Calculated properties

HSE gives Ag2Ni3(HPO4)(PO4)2 [Ima2] a computed electronic band gap of 3.68 eV.

HSE gives RbOsSbO6 [Imma] a computed electronic band gap of 1.02 eV.